Computed values

Crystal & Space group & System & Functional & Result \\
\hline
rock-salt gallium(III) nitride & Fm3̄m & - & a fit to the RPA's screening (on r2SCAN's bands) & inverse screening length μ 1.50 Å⁻¹ \\
TaVW & Imma & - & r²SCAN & atomic volume 16.1 Å^3/atom \\
Mn₁₃Fe₁₁O₃₂ & P1̄ & - & r2SCAN+U & enthalpy of formation -1.89 eV atom⁻¹ \\
Ti3AlC & Pm-3m & (100) surface & r²SCAN & surface energy σ 2.07 J/m^2 \\
thorium nitride chloride & P4/nmm & - & r2SCAN+rVV10 & atomic volume 19.2 Å^3/atom \\
SrCa(O2)2 & C2 & - & Boltzmann equation in r2SCAN+rVV10 & relative coherence contribution to the lattice thermal conductivity at 300 K (BTE, r2SCAN) 4.00 %; κ_L,max/κ_L,min at 300 K (r2SCAN, BTE) 1.20; lowest directional κ_L at 300 K (r2SCAN, phonon BTE) 5.06 W m-1 K-1; mean ratio of phonon line width to phonon frequency at 300 K (DFT-BTE, r2SCAN) 2.00 %; average κ_L at 300 K (BTE, r2SCAN) 5.50 W m-1 K-1 \\
O3-lithium titanium disulfide & - & - & G0W0@r2SCAN & Fermi-level band narrowing in r2SCAN-based single-shot GW 9 %; G0W0 occupied bandwidth (r2SCAN starting point) 1.02 eV; quasiparticle renormalization factor Z at E_F from G₀W₀ on top of r²SCAN 0.535 \\
LiSr3RuO6 & R-3c & - & HSE & optical birefringence at a wavelength of 193 nm based on the HSE06 electronic structure 0.078; real part of the complex refractive index at 193 nm from HSE06 bands 2.41 \\
CaGa₄O₇ & C2/c & - & r2SCAN0 & net spin moment 0.00 Bohr magnetons per atom \\
Zn(N3)2 & P21/c & - & r2SCAN+rVV10 & shear modulus 12 GPa; Young's modulus 33 GPa \\
AgCdAlTe₃ & C222₁ & - & HSEsol & calculated electronic band gap 1.83 eV \\
CsYCdSe₃ & Cmcm & temperature: 600 & r2SCAN+rVV10 & LTC in the direction of easiest heat flow at 600 K from the phonon Boltzmann equation at the r2SCAN level 0.99 W m-1 K-1; isotropic average of the lattice thermal conductivity tensor at 600 K without isotopic disorder (phonon Boltzmann equation, r2SCAN meta-GGA) 0.69 W m-1 K-1; proportion of heat-carrying phonon scattering due to four-phonon interactions in an r2SCAN BTE calculation at 600 K 24.8 %; phonon mean free path at which the normalized cumulative κ_L reaches 0.5 (BTE with r2SCAN, T = 600 K) 4.4 nm; κ_lat along the a axis at 600 K from the phonon Boltzmann equation in r2SCAN 0.99 W m-1 K-1; lattice contribution to the thermal conductivity along b at 600 K (Boltzmann transport, r2SCAN meta-GGA) 0.34 W m-1 K-1 \\